* lithium orthoantimonate (Li3SbO4) (I4/mmm), (1 0 0) slab, 6.2 Å thick film: r2SCAN meta-GGA valence band maximum below the vacuum level 5.90 eV